Calculated properties

Q: What does r²SCAN ΔSCF on r²SCAN+rVV10 geometries give for a surface Al atom (bonded to 5 O; 1.5 Å below the adsorbate-free surface's top heavy atom) beside reacted SiHMe3 (split into C2H7Si (on Al and O) and CH3 (on Al)) on clean α-Al2O3(0001) (surface concentration Γ = 0.73 nm⁻²) (remark: its lab check passed, but had no case like this; its calibration, in a metal, may not carry over; other products may be lower)?
A: The core-level Al 2p3/2 binding energy (from the vacuum level of the adsorbate-free surface, calibrated to one measured line) is 78.97 eV.